Crystal	Space group	System	Functional	Result
Ta3AlC2 MAX phase (10-10)	-	-	r2SCAN meta-GGA	r²SCAN adsorption energy of CO -1.742 eV
WTe16Se7O56	Cm	-	HSE06+D3	volume per atom 15.1 Å3/atom
Sr2Mg12Pt7	P-6	compare: elements	BEEF-vdW	energy of formation ΔEf at the BEEF-vdW level -0.722 eV/atom; BEEF-vdW ensemble standard deviation of the formation energy 0.195 eV/atom
ZrAuIn	F-43m	-	the study of doping limits (r²SCAN, against HSE06's band edges)	n-type dopability limit below the conduction-band minimum (CBM) -0.791 eV; p-type doping limit relative to the valence band maximum -0.23 eV